Q: What does r2SCAN+D3(BJ) give for monoclinic C4Br2F6Te in C2/c, no. 15 (pressure: 4.5 GPa)?
A: The mean electron mass is 2.50 electron masses.

Q: What does rev-vdW-DF2 give for rhombohedral Ge2S3H2 in R-3, no. 148 ((0001) biaxial strain, ε = -1.5%)?
A: The mean electron mass is 0.69 electron masses.

Q: What does LDA give for monoclinic C6H4Br2S in P21/c, no. 14 (remark: doubtful)?
A: The mean electron mass is 5.49 electron masses.

Q: What does optB88-vdW give for tetragonal CaPb2Te3 in I4/mmm, no. 139?
A: The mean electron mass is 0.16 electron masses.

Task: estimate the mBJ result for tetragonal carbon bisulfide in P42/mnm, no. 136 (pressure: 1.5 GPa).
Answer: mean electron mass 1.24 electron masses

Q: What does optB88-vdW give for monoclinic S2As2O9 in P21/c, no. 14 (pressure: 2 GPa) (remark: doubtful: the result may have an error that comes from the set-up or the analysis)?
A: The mean electron mass is 1.70 electron masses.

Q: What does optB88-vdW give for cubic magnesium monoxide in Pm-3m, no. 221?
A: The mean electron mass is 0.25 electron masses.

Q: What does r²SCAN give for SnHgS2 in P-3m1?
A: The mean electron mass is 0.33 electron masses.

Task: estimate the r²SCAN result for trigonal TlCuBrI in P3m1, no. 156.
Answer: mean electron mass 0.53 electron masses

Task: estimate the LDA result for cubic Ca2YSbO6 in Fm-3m, no. 225.
Answer: mean electron mass 0.37 electron masses

Task: estimate the GFN1-xTB (tight binding) result for 36H-SiC in P3m1 (+6.75% shear strain between [0001] and [11-20]).
Answer: mean electron mass 0.76 electron masses
Experiment gives unstrained SiC (alpha, wurtzite, P63mc) an electron mass of 0.6 m_e (300 K).

Q: What does r²SCAN give for rhombohedral Be3Zn4S5Se2 in R3m, no. 160?
A: The mean electron mass is 0.27 electron masses.

Task: estimate the r2SCAN+rVV10 result for monoclinic stannous selenide in P21/m, no. 11.
Answer: mean electron mass 0.19 electron masses

Q: What does r²SCAN give for rhombohedral BSiSbN4 in R3, no. 146?
A: The mean electron mass is 0.64 electron masses.

Q: What does r²SCAN give for monoclinic ordered Si0.5Ge0.5O2 in P21/c, no. 14?
A: The mean electron mass is 0.38 electron masses.

Q: What does HSE06+D3 give for monoclinic C3H9ClSi in P21/m, no. 11 ((100) biaxial strain, ε = +2%)?
A: The mean electron mass is 0.55 electron masses.